With HSE06 ΔSCF on r²SCAN+rVV10 geometries, we obtain for a C atom (in C8H25N4Zr; bonded to 3 H and N; one of 8 alike) of reacted Zr(NMe2)4 (turned into C8H25N4Zr (with H from the slab, on O)) on α-quartz SiO2(0001) with 9.7 geminal silanols per nm² (coverage 0.70 per nm²) (remark: not checked against measurements; other products may be lower) a C 1s core-level binding-energy shift relative to C bonded to 3 H and N in gaseous Zr(NMe2)4, averaged over 8 such atoms of -0.22 eV.
With HSE06 ΔSCF on r²SCAN+rVV10 geometries, we obtain for a C atom (in C11H10Co2O5; bonded to 2 C and 2 Co) of the adsorbed product of the step CCTBA → CO* + C11H10Co2O5* (CCTBA dissociates at its Co-C bond) on bare m-HfO2(-111) surface (adsorbed at a surface density of 0.76 × 10¹⁴ per cm²) (remark: not checked against measurements; the product may have lower forms) a core-level C 1s binding-energy shift (relative to C bonded to 2 C and 2 Co in gaseous CCTBA) of -0.63 eV.